Computed values

Pt1 Tc3 in P6_3/mmc, no. 194, slab: large by RPBE (remark: −0.49 eV on another face) → E_ads(O) from RPBE -1.21 eV
Pt1 Sn1 Te1(100) surface in Pca2_1, no. 29, slab: large by RPBE → E_ads(O) from RPBE 1.48 eV, CO adsorption energy (RPBE) -0.87 eV, DFT-RPBE adsorption energy of atomic oxygen minus that of CO 2.35 eV
perovskite SrIrO3 in Pnma, (100) surface by RPBE → E_ads(O) from RPBE 1.40 eV
Ga2 Ge1 Nb2 Si1(001) surface in Pmma, no. 51, slab: large by RPBE → E_ads(O) from RPBE 0.21 eV